Computed values

When an O atom (bonded to 2 Ga and 1 Zn; 3.63 Å from the defect) at an O vacancy holding two H (charge +2; as one H on metal and a hydroxyl; the missing O was bonded to 2 In and 2 Zn; nearest metals Zn at 1.7 Å, Zn at 1.9 Å, In at 2.9 Å, In at 3.4 Å and Ga at 3.5 Å) in a-InGaZnO4 obtained at a quenching rate of 270 K ps⁻¹ is calculated with r²SCAN (remark: such values missed their lab check; a learned potential made the glass; includes a lasting rearrangement of the glass), the quadrupole coupling C_Q of ¹⁷O is 5.72 MHz and the field-gradient asymmetry η is 0.65.